Simulation summary

| compound | symmetry | theory | bulk resistivity times mean free path along the axis where the product is largest [×10⁻¹⁶ Ω m²] | spin polarisation of the current [%] |
|---|---|---|---|---|
| Y2Ru3Ga5 | Ibam, No. 72 | r2SCAN meta-GGA | 34.9 | 5 |